Q: What does HSE06+D3 give for Mg$_{2}$TeI$_{2}$ (space group No. 166)?
A: The net magnetization is 0.00 μ_B/atom.